Calculated properties

Crystal	Symmetry	Case	Theory	Remark	Result
VN	P-6m2	Re migration by the vacancy mechanism, on V's site, paired with a vacancy of V, rich limits set by the pure elements or spontaneous vacancies, ignoring other compounds	r²SCAN	this method missed its lab check; diffusion in real samples may be far faster	activation energy of diffusion with equilibrium vacancies (V-rich) 7.36 eV; activation energy of diffusion with equilibrium vacancies (N-rich) 4.65 eV
α-cristobalite SiO2(101) with 4.9 single silanols per nm²	-	etch step (*NH)SiF3 + H2O(g) → *NH2 + SiF3(OH)(g) (H2O breaking the last Si-N back bond), 1.63 nm² cell	r2SCAN+rVV10	not checked against measurements; the reference surface relaxed to a lower form	adsorption energy before reaction (negative if bound) -0.66 eV; reaction energy (from the separated reactants to the separated products) 0.01 eV; reaction energy (from the separated reactants to the separated products, at the best site found) -0.20 eV; reaction energy (from the separated reactants to the adsorbed products, before desorption) -1.02 eV